{"compound": "orthorhombic ordered Na₀.₅K₀.₅TlBr₂", "space_group": "Cmmm, #65", "method": "DFT (LDA)", "volume [Å³/atom]": 31.7}
{"compound": "tetragonal SrAg₂PtGe", "space_group": "I4mm, #107", "method": "DFT-r2SCAN", "energy of formation [eV/atom]": -0.41}
{"compound": "tetragonal Tl₂SbBi", "space_group": "I4̄2d, #122", "method": "MACE-MPA-0 (machine-learned potential)", "shear modulus (Hill average) [GPa]": 7.48, "Young's modulus (Hill average) [GPa]": 20.76, "elastic constant C11 [GPa]": 38.28, "elastic constant C12 [GPa]": 26.88, "elastic constant C13 [GPa]": 27.08, "elastic constant C33 [GPa]": 40.15}
{"compound": "tetragonal Sr₂In₂O₅", "space_group": "I4̄2m, #121", "method": "DFT (LDA)", "mean electronic relative permittivity": 4.350, "long-wavelength refractive index (mean over directions)": 2.086, "birefringence (extraordinary less ordinary index)": 0.029}